{"compound": "LaCu4Al8", "space_group": "C2/m", "method": "r2SCAN+D4+SOC", "near-Fermi-level density of states (DOS, window half-width ≈ 0.4 eV) [states/eV per atom]": 0.264}
{"compound": "trigonal Ta2Sn3S2Se8", "space_group": "P3m1, #156", "method": "optB88-vdW", "near-Fermi-level density of states (DOS, window half-width ≈ 0.4 eV) [states/eV per atom]": 0.310}
{"compound": "rhombohedral Ba2PtPdGa6", "space_group": "R-3m, #166", "system": "cadmium-on-gallium substitution, 1 of 18 replaced", "method": "DFT-HSE06", "near-Fermi-level density of states (DOS, window half-width ≈ 0.4 eV) [states/eV per atom]": 0.237}
{"compound": "L12 Ni3Sn", "space_group": "Pm-3m, #221", "method": "DFT-HSE06", "near-Fermi-level density of states (DOS, window half-width ≈ 0.4 eV) [states/eV per atom]": 0.532}
{"compound": "tetragonal LaYBC2", "space_group": "I4mm, #107", "method": "DFT-HSE06", "near-Fermi-level density of states (DOS, window half-width ≈ 0.4 eV) [states/eV per atom]": 0.243}
{"compound": "tetragonal PdNiGe", "space_group": "P4/nmm, #129", "system": "magnesium-on-nickel substitution, 1 of 8 replaced", "method": "HISS", "near-Fermi-level density of states (DOS, window half-width ≈ 0.4 eV) [states/eV per atom]": 0.290}
{"compound": "orthorhombic FeAl3Si2", "space_group": "Pbcn, #60", "system": "antimony-on-silicon substitution, 1 of 8 replaced", "method": "DFT-PBEsol", "near-Fermi-level density of states (DOS, window half-width ≈ 0.4 eV) [states/eV per atom]": 0.252}
{"compound": "tetragonal Sr2CoAuN", "space_group": "P4/mmm, #123", "system": "neutral cobalt-site vacancy, 30 atoms per supercell", "method": "DFT-PBEsol", "near-Fermi-level density of states (DOS, window half-width ≈ 0.4 eV) [states/eV per atom]": 0.444, "spin polarization P close to the Fermi level [%]": -4.06, "net spin magnetic moment per cell [μB]": 1.182, "largest local magnetic moment (spin contribution) [μB]": 0.597}
{"compound": "Cu2Sb-type manganese aluminum germanide", "system": "silicon-on-manganese substitution, 25% Si-doped", "method": "DFT-r2SCAN", "near-Fermi-level density of states (DOS, window half-width ≈ 0.4 eV) [states/eV per atom]": 0.407, "spin polarization P close to the Fermi level [%]": -13.28, "net spin magnetic moment per cell [μB]": 7.319, "largest local magnetic moment (spin contribution) [μB]": 2.858}
{"compound": "Sc2Pt3Al", "space_group": "R-3m", "system": "Hf substituting for Sc, 25% Hf", "method": "DFT-PBEsol", "near-Fermi-level density of states (DOS, window half-width ≈ 0.4 eV) [states/eV per atom]": 0.602}
{"compound": "ZrTiTa2Si8", "space_group": "C2", "method": "DFT-HSE06", "near-Fermi-level density of states (DOS, window half-width ≈ 0.4 eV) [states/eV per atom]": 0.338}
{"compound": "Ti3Co2Si3", "space_group": "Cmcm", "method": "AM05", "near-Fermi-level density of states (DOS, window half-width ≈ 0.4 eV) [states/eV per atom]": 0.801}
{"compound": "cubic Fe2Al3Si", "space_group": "Fd-3m, #227", "method": "AM05+SOC", "near-Fermi-level density of states (DOS, window half-width ≈ 0.4 eV) [states/eV per atom]": 0.597}
{"compound": "hexagonal Zr5Sn4", "space_group": "P63/mcm, #193", "system": "lead-on-tin substitution (8-fold site), 12.5% Pb-doped", "method": "DFT-r2SCAN", "near-Fermi-level density of states (DOS, window half-width ≈ 0.4 eV) [states/eV per atom]": 0.553}
{"compound": "tetragonal ordered Hf0.2Zr0.2Ti0.6N", "space_group": "I4mm, #107", "method": "SG4", "near-Fermi-level density of states (DOS, window half-width ≈ 0.4 eV) [states/eV per atom]": 0.417}
{"compound": "Ti4AuInC2", "space_group": "P-6m2", "system": "Al substituting for In, 1 in 4", "method": "r2SCAN-L", "near-Fermi-level density of states (DOS, window half-width ≈ 0.4 eV) [states/eV per atom]": 0.595}
{"compound": "La8Sn5Te", "space_group": "I-4", "system": "neutral Sn-on-La antisite (site 1 of 2), 28-atom cell", "method": "DFT (LDA)", "near-Fermi-level density of states (DOS, window half-width ≈ 0.4 eV) [states/eV per atom]": 0.705}
{"compound": "monoclinic scandium monogermanide", "space_group": "C2/c, #15", "method": "DFT-r2SCAN", "near-Fermi-level density of states (DOS, window half-width ≈ 0.4 eV) [states/eV per atom]": 0.474}
{"compound": "triclinic ordered PtS0.75Se0.75Te0.5", "space_group": "P1, #1", "system": "gallium-on-platinum substitution (next to 5 S and 1 Se), 1 of 8 replaced", "method": "DFT-PBEsol", "near-Fermi-level density of states (DOS, window half-width ≈ 0.4 eV) [states/eV per atom]": 0.270}
{"compound": "Ta5W2CN6", "space_group": "P3m1", "system": "Ti substituting for W (site 2 of 2), 25% Ti", "method": "DFT (LDA)", "near-Fermi-level density of states (DOS, window half-width ≈ 0.4 eV) [states/eV per atom]": 0.306}
{"compound": "ScFe4Al8", "space_group": "I4/mmm", "system": "neutral Sc-on-Fe antisite, 26-atom cell", "method": "HISS", "near-Fermi-level density of states (DOS, window half-width ≈ 0.4 eV) [states/eV per atom]": 0.284, "spin polarization P close to the Fermi level [%]": -19.25, "net spin magnetic moment per cell [μB]": 14.96, "largest local magnetic moment (spin contribution) [μB]": 2.641}
{"compound": "MgCo6SbAs3", "space_group": "P-6m2", "system": "neutral Sb-on-Co antisite (4-fold site), 33-atom cell", "method": "DFT-r2SCAN", "near-Fermi-level density of states (DOS, window half-width ≈ 0.4 eV) [states/eV per atom]": 0.507, "spin polarization P close to the Fermi level [%]": -3.60, "largest local magnetic moment (spin contribution) [μB]": 1.443}
{"compound": "tetragonal CaLa9Y2", "space_group": "P4/mmm, #123", "system": "neutral yttrium-site vacancy, 24 atoms per supercell", "method": "DFT-r2SCAN", "near-Fermi-level density of states (DOS, window half-width ≈ 0.4 eV) [states/eV per atom]": 1.426}
{"compound": "A15 V3Pd", "space_group": "Pm-3n", "system": "Zn substituting for V, 8.33% Zn", "method": "DFT-PBEsol", "near-Fermi-level density of states (DOS, window half-width ≈ 0.4 eV) [states/eV per atom]": 1.096}
{"compound": "monoclinic V3Mo3B4", "space_group": "C2, #5", "system": "zirconium-on-vanadium substitution (12-fold site), 1 of 9 replaced", "method": "HLE17", "near-Fermi-level density of states (DOS, window half-width ≈ 0.4 eV) [states/eV per atom]": 0.490}
{"compound": "rocksalt scandium monosulfide", "space_group": "Fm-3m, #225", "system": "gadolinium-on-scandium substitution, 1 of 16 replaced", "method": "DFT-r2SCAN", "near-Fermi-level density of states (DOS, window half-width ≈ 0.4 eV) [states/eV per atom]": 0.521, "spin polarization P close to the Fermi level [%]": -1.84, "net spin magnetic moment per cell [μB]": 6.72, "largest local magnetic moment (spin contribution) [μB]": 6.771}
{"compound": "monoclinic HfTaSe2Te2", "space_group": "Cm, #8", "system": "chromium-on-tantalum substitution, 25% Cr-doped", "method": "r2SCAN+rVV10", "near-Fermi-level density of states (DOS, window half-width ≈ 0.4 eV) [states/eV per atom]": 0.346, "spin polarization P close to the Fermi level [%]": -4.89, "net spin magnetic moment per cell [μB]": 2.383, "largest local magnetic moment (spin contribution) [μB]": 3.054}
{"compound": "tetragonal ordered Ta0.2Nb0.8", "space_group": "I4/m, #87", "system": "titanium-on-tantalum substitution, 1 of 5 replaced", "method": "SG4", "near-Fermi-level density of states (DOS, window half-width ≈ 0.4 eV) [states/eV per atom]": 1.436}
{"compound": "cubic WMn2", "space_group": "Fd-3m, #227", "system": "neutral tungsten-site vacancy, 24 atoms per supercell", "method": "DFT-PBEsol", "near-Fermi-level density of states (DOS, window half-width ≈ 0.4 eV) [states/eV per atom]": 1.285}
{"compound": "rhombohedral ScRu2RhGa4", "space_group": "R-3m, #166", "system": "indium-on-gallium substitution (next to 6 Ga, 1 Rh, 4 Ru and 3 Sc), 1 of 16 replaced", "method": "r2SCAN+rVV10", "near-Fermi-level density of states (DOS, window half-width ≈ 0.4 eV) [states/eV per atom]": 0.346}
{"compound": "orthorhombic Sr5Au2Ga", "space_group": "Fmmm, #69", "system": "mercury-on-gallium substitution, 1 of 4 replaced", "method": "HISS", "near-Fermi-level density of states (DOS, window half-width ≈ 0.4 eV) [states/eV per atom]": 0.588}
{"compound": "BaPbRhGe2", "space_group": "Fmm2", "method": "rev-vdW-DF2", "near-Fermi-level density of states (DOS, window half-width ≈ 0.4 eV) [states/eV per atom]": 0.448}